{"compound": "PdGa₃", "space_group": "Cmcm", "method": "r2SCAN meta-GGA", "E_f [eV per atom]": -0.32}
{"compound": "Rb₃TlPu₂O₉", "space_group": "P3̄m1", "method": "r2SCAN meta-GGA", "E_f [eV per atom]": -2.15}
{"compound": "La₂ScAg₂", "space_group": "P4/mbm", "method": "r2SCAN meta-GGA", "E_f [eV per atom]": -0.16}
{"compound": "Li₃Sm₂TmSe₆", "space_group": "C2/m", "method": "r2SCAN meta-GGA", "E_f [eV per atom]": -1.95}
{"compound": "Ba2Fe4CP3", "space_group": "Amm2", "method": "r2SCAN meta-GGA", "E_f [eV per atom]": -0.56}
{"compound": "ordered Mg₀.₅Zn₂.₅Ti₂", "space_group": "P4/mmm", "method": "r2SCAN meta-GGA", "E_f [eV per atom]": -0.22}
{"compound": "La₆NiRu₂Cl₃", "space_group": "C2/m", "method": "r²SCAN+rVV10", "E_f [eV per atom]": -1.19}
{"compound": "MgTiCo₄", "space_group": "F4̄3m", "method": "r2SCAN meta-GGA", "E_f [eV per atom]": -0.11}
{"compound": "KV3O8", "space_group": "P21/m", "method": "r2SCAN meta-GGA", "E_f [eV per atom]": -2.52}
{"compound": "KYBeF₆", "space_group": "P2₁/m", "method": "r2SCAN meta-GGA", "E_f [eV per atom]": -3.89}
{"compound": "Nb₃SeBr₃Cl₄", "space_group": "P3m1", "method": "r²SCAN+rVV10", "E_f [eV per atom]": -1.42}
{"compound": "Sc2Rh4Ga3", "space_group": "C2/m", "method": "r2SCAN meta-GGA", "E_f [eV per atom]": -0.87}
{"compound": "TaAl28", "space_group": "I-43m", "method": "r2SCAN meta-GGA", "E_f [eV per atom]": 0.05}
{"compound": "CsAgPuS₃", "space_group": "Cmcm", "method": "r²SCAN+rVV10", "E_f [eV per atom]": -1.44}
{"compound": "HfNi₄Zn", "space_group": "F4̄3m", "method": "r2SCAN meta-GGA", "E_f [eV per atom]": -0.40}
{"compound": "Au4GaBi5", "space_group": "C2/m", "method": "r²SCAN+rVV10", "E_f [eV per atom]": 0.04}
{"compound": "Y2PtB10", "space_group": "Pbam", "method": "r2SCAN meta-GGA", "E_f [eV per atom]": -0.57}
{"compound": "La₂IrAl₃", "space_group": "P6₃/mmc", "method": "r2SCAN meta-GGA", "E_f [eV per atom]": -0.72}
{"compound": "Y₃Pd₂Au₃", "space_group": "P6̄2m", "method": "r2SCAN meta-GGA", "E_f [eV per atom]": -0.92}
{"compound": "MgTa₅C₆", "space_group": "C2/m", "method": "r2SCAN meta-GGA", "E_f [eV per atom]": -0.58}
{"compound": "Np₂O₂Cl₅", "space_group": "C2/m", "method": "r²SCAN+U", "E_f [eV per atom]": -2.37}
{"compound": "LaPd₄Bi₄", "space_group": "I4/m", "method": "r²SCAN+rVV10", "E_f [eV per atom]": -0.47}
{"compound": "SrMgRhSn₂", "space_group": "P4/nmm", "method": "r2SCAN meta-GGA", "E_f [eV per atom]": -0.62}
{"compound": "KPb₂LaCl₈", "space_group": "Pmmm", "method": "r²SCAN+rVV10", "E_f [eV per atom]": -2.04}